First-principles data

PBE0-D3(BJ)//ωB97X-D3(BJ) predicts that the gas-phase dissociative electron attachment e⁻ + Sb(OEt)3 → Sb(OEt)2 + OEt⁻ (remark: not checked against measurements) has a thermochemical threshold Eth(0 K) of 1.58 eV.

r²SCAN-D4//ωB97X-D3(BJ) predicts that F⁻ production by DEA to gas-phase CH2FCHF with CH2FCH as the neutral fragment (parent molecule: 1,2-difluoroethyl radical) (remark: not checked against measurements; a ground state's spin is unsure) has a thermochemical threshold Eth(0 K) of 1.86 eV.

ωB97M-V//ωB97X-D3(BJ) predicts that the ionizing electron–S(NH2)2 collision in the gas phase that yields the H2NS cation, a neutral NH2 fragment and 2 free electrons (remark: not checked against measurements) has a thermochemical threshold Eth(0 K) of 11.21 eV.

PBE0-D3(BJ)//ωB97X-D3(BJ) predicts that the gas-phase dissociative ionization e⁻ + SnCl(NH2) → SnCl⁺ + NH2 + 2 e⁻ (remark: not checked against measurements) has a thermochemical threshold Eth(0 K) of 10.36 eV.

ωB97M-V//ωB97X-D3(BJ) predicts that the gas-phase dissociative ionization e⁻ + GeCl2(NCMe) → GeCl(NCMe) + Cl⁺ + 2 e⁻ (NCMe: acetonitrile) (remark: not checked against measurements) has a thermochemical threshold Eth(0 K) of 17.05 eV.

ωB97M-V//ωB97X-D3(BJ) predicts that the gas-phase dissociative ionization e⁻ + GeF4(py) → GeF4⁺ + pyridine + 2 e⁻ (py: pyridine) (remark: not checked against measurements) has a thermochemical threshold Eth(0 K) of 15.50 eV.

B2GP-PLYP-D3(BJ)//ωB97X-D3(BJ) gives the gas-phase dissociative electron attachment e⁻ + Ga(OH2) → Ga⁻ + H2O (remark: not checked against measurements; an atom's spin-orbit lowering may be too small) a thermochemical threshold Eth(0 K) of 0.02 eV.

PBE0-D3(BJ)//ωB97X-D3(BJ) gives the gas-phase dissociative electron attachment e⁻ + PhOMe → OPh + CH3⁻ (parent molecule: anisole) (remark: not checked against measurements) a thermochemical threshold Eth(0 K) of 2.71 eV.

B2GP-PLYP-D3(BJ)//ωB97X-D3(BJ) gives dissociative electron capture by Hf(OH)2 in the gas phase giving Hf(OH) + OH⁻ (remark: not checked against measurements) a thermochemical threshold Eth(0 K) of 3.94 eV.

PBE0-D3(BJ)//ωB97X-D3(BJ) gives the gas-phase dissociative electron attachment e⁻ + P(tBu)Cl2 → P(tBu)Cl + Cl⁻ (remark: not checked against measurements) a thermochemical threshold Eth(0 K) of -0.06 eV.

ωB97M-V//ωB97X-D3(BJ) gives the gas-phase dissociative electron attachment e⁻ + BBr3(SMe2) → BBr2(SMe2)⁻ (as loosely held pieces) + Br (remark: not checked against measurements; a ground state's spin is unsure) a thermochemical threshold Eth(0 K) of 3.07 eV.

B2GP-PLYP-D3(BJ)//ωB97X-D3(BJ) predicts that dissociative electron ionisation of an isolated SnH molecule (products: Sn, H⁺, 2 e⁻) (remark: not checked against measurements; an atom's spin-orbit lowering may be too small) has a thermochemical threshold Eth(0 K) of 16.03 eV.

r²SCAN-D4//ωB97X-D3(BJ) predicts that the gas-phase dissociative electron attachment e⁻ + Al(CF3)Cl2 → Al(CF3)Cl⁻ + Cl (remark: not checked against measurements) has a thermochemical threshold Eth(0 K) of 2.73 eV.

CCSD(T)//ωB97X-D3(BJ) gives the gas-phase dissociative ionization e⁻ + AlH3(PMe3) → AlH2(PMe3) + H⁺ + 2 e⁻ (remark: not checked against measurements) a thermochemical threshold Eth(0 K) of 17.19 eV.

r²SCAN-D4//ωB97X-D3(BJ) gives the ionizing electron–MoCl(CO)4 collision in the gas phase that yields the MoCl(CO)3 cation, a neutral CO fragment and 2 free electrons (remark: not checked against measurements) a thermochemical threshold Eth(0 K) of 9.69 eV.

PBE0-D3(BJ)//ωB97X-D3(BJ) gives the gas-phase DEA reaction MoH2Cl + e⁻ → MoH2⁻ + Cl (remark: not checked against measurements) a thermochemical threshold Eth(0 K) of 2.92 eV.

CCSD(T)//ωB97X-D3(BJ) gives the CF3CH2⁺ (rearranged) + F + 2e⁻ channel in the electron ionization of gas-phase CH2FCF3 (parent molecule: 1,1,1,2-tetrafluoroethane) a thermochemical threshold Eth(0 K) of 13.72 eV.

B2GP-PLYP-D3(BJ)//ωB97X-D3(BJ) gives dissociative ionization of gaseous WF5(OH) by electron impact to give WF5 + OH⁺ + 2 e⁻ (remark: not checked against measurements) a thermochemical threshold Eth(0 K) of 17.12 eV.

B2GP-PLYP-D3(BJ)//ωB97X-D3(BJ) gives Cl⁻ production by DEA to gas-phase TaCl4Br with TaCl3Br as the neutral fragment (remark: not checked against measurements) a thermochemical threshold Eth(0 K) of 0.20 eV.

r²SCAN-D4//ωB97X-D3(BJ) gives the gas-phase dissociative ionization e⁻ + SiH3CH2SiH2Me → SiH2Me + CH2SiH3⁺ (rearranged) + 2 e⁻ (parent molecule: 1,3-disilabutane) (remark: not checked against measurements) a thermochemical threshold Eth(0 K) of 10.63 eV.

ωB97M-V//ωB97X-D3(BJ) gives the gas-phase dissociative ionization e⁻ + Al(Me-amd) → Al⁺ + Me-amd + 2 e⁻ (Me-amd: N,N'-dimethylacetamidinato) (remark: not checked against measurements) a thermochemical threshold Eth(0 K) of 10.07 eV.

CCSD(T)//ωB97X-D3(BJ) predicts that the gas-phase dissociative electron attachment e⁻ + ZrClBr2 → ZrClBr + Br⁻ (remark: not checked against measurements) has a thermochemical threshold Eth(0 K) of 1.33 eV.

PBE0-D3(BJ)//ωB97X-D3(BJ) predicts that the gas-phase dissociative ionization e⁻ + CHBr2 → CBr2 + H⁺ + 2 e⁻ (remark: not checked against measurements) has a thermochemical threshold Eth(0 K) of 17.46 eV.

ωB97M-V//ωB97X-D3(BJ) gives the gas-phase ion-pair formation e⁻ + MoCpCl(CO)3 → MoCp(CO)3⁺ + Cl⁻ + e⁻ (remark: not checked against measurements) a thermochemical threshold Eth(0 K) of 6.73 eV.